Computed values

Q: What does DFT (PBEsol) give for a neutral Cu vacancy (next to 2 P and 2 Si) in Ca2Cu4Si3P (P4mm) (30-atom cell, from the pure elements)?
A: The formation energy is 1.1 eV.

Task: estimate the SevenNet-0 (machine-learned potential) result for a neutral Rh-on-Sb antisite in Ba6RhSb2 (P31m) (27-atom cell, from the pure elements).
Answer: formation energy 2.8 eV

Q: What does PET-MAD-S 1.6 (machine-learned potential) give for a neutral Pd vacancy defect (next to 4 Nb and 8 Pd) in CaNbPd<sub>6</sub> (P4/mmm) (32-atom simulation cell, with respect to the elemental phases)?
A: The formation energy is 2.1 eV.

Task: estimate the HSE06 hybrid DFT result for a neutral Cd vacancy defect (site 1 of 2) in PbCd<sub>2</sub>Se<sub>3</sub> (C2/c) (36-atom simulation cell, with respect to the elemental phases) (remark: doubtful: it includes the strain energy of another functional's geometry).
Answer: formation energy 2.4 eV

Q: What does PET-OMat-S (machine-learned potential) give for a neutral S vacancy defect (site 4 of 5) in ordered TiMoS<sub>2.5</sub>Te<sub>1.5</sub> (P3m1) (36-atom simulation cell, with respect to the elemental phases) (remark: doubtful: it includes the strain energy of another functional's geometry)?
A: The formation energy is 3.2 eV.

Q: What does HSE06 hybrid DFT give for a neutral Y vacancy defect (next to 1 Ge, 2 S and 3 Se) in ordered Y<sub>3</sub>GeSe<sub>1.5</sub>S<sub>0.5</sub> (P-1) (36-atom simulation cell, with respect to the elemental phases) (remark: doubtful: it includes the strain energy of another functional's geometry)?
A: The formation energy is 2.1 eV.

Q: What does r2SCAN meta-GGA give for neutral antisite Hf on the Pd sublattice in HfPdSi (Pnma) (24-atom simulation cell, with respect to the elemental phases)?
A: The formation energy is 2.0 eV.

Task: estimate the HSE06 hybrid DFT result for neutral antisite Sn on the Pd sublattice (site 1 of 3) in Pd<sub>5</sub>Sn (Cmmm) (Pd-rich environment, 36 atoms per supercell) (remark: doubtful: it includes the strain energy of another functional's geometry).
Answer: formation energy 2.3 eV

Q: What does WC give for neutral antisite Si on the Sn sublattice in ordered Sn<sub>0.25</sub>Si<sub>0.75</sub> (Pmmn) (Sn-rich environment, 32 atoms per supercell) (remark: doubtful: it includes the strain energy of another functional's geometry)?
A: The formation energy is -0.3 eV.

Task: estimate the PET-OMat-S (machine-learned potential) result for a neutral Pt vacancy (4-fold site) in CaPt2AlSi (P4/nmm) (30-atom cell, from the pure elements).
Answer: formation energy 2.0 eV

Q: What does mBEEF give for a neutral La vacancy defect (7-fold site) in La<sub>3</sub>Pt<sub>3</sub>Ge (P-1) (28-atom simulation cell, with respect to the elemental phases) (remark: doubtful: it includes the strain energy of another functional's geometry)?
A: The formation energy is 3.1 eV.

Q: What does HSE06 hybrid DFT give for the neutral As self-interstitial in ordered In<sub>0.125</sub>Al<sub>0.875</sub>P<sub>0.5</sub>As<sub>0.5</sub> (Pm) (32-atom simulation cell, with respect to the elemental phases) (remark: doubtful: it includes the strain energy of another functional's geometry)?
A: The formation energy is 3.5 eV.

Task: estimate the DFT (PBEsol) result for a neutral Co vacancy in Sr2CoOsO6 (I4/m) (40-atom cell, from the pure elements) (remark: doubtful).
Answer: formation energy 0.8 eV

Q: What does r2SCAN meta-GGA give for a neutral N vacancy defect (next to 3 Ga and 1 Sc) in InGa<sub>3</sub>ScAlN<sub>6</sub> (R3) (24-atom simulation cell, with respect to the elemental phases)?
A: The formation energy is 3.7 eV.

Task: estimate the r2SCAN meta-GGA result for a neutral Se vacancy defect (site 2 of 3) in Pb<sub>7</sub>S<sub>3</sub>Se<sub>3</sub>Te (Cm) (42-atom simulation cell, with respect to the elemental phases).
Answer: formation energy 2.5 eV

Q: What does DFT (PBEsol) give for a neutral P vacancy defect in AcZn<sub>2</sub>PN<sub>4</sub> (I-42m) (32-atom simulation cell, with respect to the elemental phases)?
A: The formation energy is 12.0 eV.